Simulation summary

[r²SCAN+D3(BJ)-ATM] Ti3Ru3IrPt2Sn3 (space group #44), uniaxial [100] strain of +0.75% (remark: doubtful: the average over energy may be far from the value at the Fermi level itself, and can even change the other way): D(E) averaged from about 0.4 eV below to about 0.4 eV above EF = 0.322 states/eV per atom